crystal, system, method, remark, quadrupole coupling C_Q of ¹¹⁵In [MHz], field-gradient asymmetry η
amorphous InGaZnO4 of low density (5.53 g/cm³), "In atom (neighbours O at 2.05, 2.07, 2.18, 2.19 and 2.23 Å; nearest metal In at 3.14 Å; 2.35 Å from the defect) at an O vacancy (charge +2; the missing O was bonded to 3 In; nearest metals In at 2.3 Å, In at 2.4 Å, In at 3.0 Å, Ga at 3.5 Å and In at 3.6 Å)", HSE06 on r2SCAN geometries, "such values missed their lab check, which had only other elements; a learned potential made the glass; includes a lasting rearrangement of the glass; the sign means little, as η is near 1", -170, 0.94